Simulation summary

Task: estimate the r²SCAN+SOC result for LaPS in Pnma (remark: The undoped crystal's own electrons and holes change the coefficient by 10 μV/K or more up to 10¹⁹ per cm³ at 600 K and up to 10²⁰ at 900 K, and the second set's often at heavier doping and lower temperature too. Those values, of which some even have their sign reversed, hang on the gap, and on giving electrons and holes the same relaxation time. r2SCAN usually makes a gap too narrow. HSE06 gives these bands a gap of 0.73 eV).
Answer: undoped electrical conductivity over relaxation time at 300 K 0.00024 ×10¹⁸ per Ω m s, undoped electrical conductivity over relaxation time at 600 K 0.065 ×10¹⁸ per Ω m s and undoped electrical conductivity over relaxation time at 900 K 0.51 ×10¹⁸ per Ω m s

Q: What does r²SCAN+U give for MnSn(PO4)2 in P21/m (at 600 K)?
A: The force from third-order IFCs as % of that from second-order IFCs at classical thermal displacements is 18, the percentage of the inverse lifetime of heat-carrying phonons due to four-phonon collisions is 17 and the 100 × κ_C/(κ_P + κ_C) is 15.